1. hydroxyl-covered monoclinic HfO2(-111) with OH densities of 2.3 nm⁻² (terminal) and 2.3 nm⁻² (bridging), surface O atom (bonded to H and Hf, and to Ta of the adsorbate; donating an H bond to O; 0.6 Å above the adsorbate-free surface's top heavy atom) beside reacted Ta(NtBu)(NEt2)3 (turned into C16H40N4Ta (with H from the slab, on O)), surface concentration Γ = 0.57 nm⁻²: PBEsol ΔSCF on r2SCAN+rVV10 geometries (remark: its lab check passed, but had no case like this; other products may be lower) core-level O 1s binding energy (from the vacuum level of the adsorbate-free surface, calibrated to one measured line) 535.97 eV, core-level O 1s binding-energy shift (relative to the substrate's own line) 0.63 eV
2. (101)-oriented α-cristobalite SiO2 with a single-silanol surface concentration of 4.9 × 10¹⁴ cm⁻², O atom (in a molecule with no bond to the surface; bonded to C and Si; accepting an H bond from O; one of 2 alike) of intact adsorbed SiMe2(OMe)2, surface concentration Γ = 0.61 nm⁻²: PBEsol ΔSCF on r2SCAN+rVV10 geometries (remark: its lab check passed, but had no case like this) core-level O 1s binding energy (from the vacuum level of the adsorbate-free surface, calibrated to one measured line) 538.24 eV, core-level O 1s binding-energy shift (relative to the substrate's own line) 0.30 eV
3. clean hexagonal La2O3(0001), surface O atom (bonded to 4 La; 0.8 Å below the adsorbate-free surface's top heavy atom) beside reacted HCOOH (split into CHO2 (on La) and H (on O)), surface concentration Γ = 0.83 nm⁻²: PBEsol ΔSCF on r2SCAN+rVV10 geometries (remark: its lab check passed, but had no case like this; other products may be lower; a little less sure, as it converged slowly) core-level O 1s binding energy (from the vacuum level of the adsorbate-free surface, calibrated to one measured line) 533.32 eV
4. hydroxylated anatase TiO2(001) slab with 4.7 terminally bound OH per nm² of surface, surface O atom (bonded to Ti, and to Ti of the adsorbate; 0.1 Å below the adsorbate-free surface's top heavy atom; one of 2 alike) beside the adsorbed product of the step O-H* + O-Ti(NEt2)3* → (O)2Ti(NEt2)2* + HNEt2 (earlier: Ti(NEt2)4 binds at O-H and loses NEt2 as HNEt2), surface concentration Γ = 0.78 nm⁻²: PBEsol ΔSCF on r2SCAN+rVV10 geometries (remark: its lab check passed, but had no case like this; the real surface's full reconstruction is left out; the product may have lower forms) core-level O 1s binding energy (from the vacuum level of the adsorbate-free surface, calibrated to one measured line) 535.75 eV, core-level O 1s binding-energy shift (relative to the substrate's own line) 0.07 eV